Simulation summary

Formula  Symmetry  Case  Theory  Remark  Result
Cs3Ag2Br  P4/mmm  -  SevenNet-l3i5 (machine-learned potential)  -  polycrystalline shear modulus in the Voigt-Reuss-Hill approximation 4.68 GPa; E_Hill 12.39 GPa; c11 20.42 GPa; c12 5.91 GPa; c13 8.10 GPa; c33 21.55 GPa
Ta4Au  Fmmm  -  HSE06  -  computed electronic band gap 0.0 eV
RbLiGa2S4  I-4  -  PET-OMAD-S (machine-learned potential)  without LO-TO splitting  highest optical phonon frequency at Γ 356 1/cm
BeCd3S2Se2  R3m  +1% biaxial strain in the (10-10) plane  PBEsol  doubtful  ε_s 10
Ga4Al4TeSe7  P3m1  -1% uniaxial strain along [11-20]  r2SCAN+D3(BJ)  -  mean transverse normal strain 0.215 %
NbV2CN2  Amm2  -  SevenNet-0 (machine-learned potential)  -  bulk elastic modulus 328 GPa
Sc3Al2N5  Immm  -  r²SCAN  -  formation energy per atom -1.8 eV/atom
Co4AgRuAl4  P2/m  -  r²SCAN  -  electronic density of states near the Fermi level (within about 0.4 eV) 0.519 states/eV per atom; spin polarization around the Fermi energy -19.12 %; maximum atom-resolved spin moment 1.816 μ_B
K2In2PbSn  P4mm  -  PBEsol  doubtful  electronic density of states near the Fermi level (within about 0.4 eV) 0.256 states/eV per atom
CrB-type ScSi  Cmcm  -2% uniaxial strain along [010]  r²SCAN  -  electronic density of states near the Fermi level (within about 0.2 eV) 0.480 states/eV per atom; mean Fermi speed 4.645 10⁵ m/s; energy relative to the unstrained structure 5.622 meV/atom; axial stress under uniaxial loading (tensile positive) -5.095 GPa
SiSSe  C2/m  at 3 GPa  HSE06+D3  -  average volume per atom 23 A^3/atom
GaAlPSb  P222_1  -  LDA  -  average electron effective mass 0.11 m₀